Cd4Be2STe5 (#156); DD-RSH-CAM; calculated Eg^dir: 1.622 eV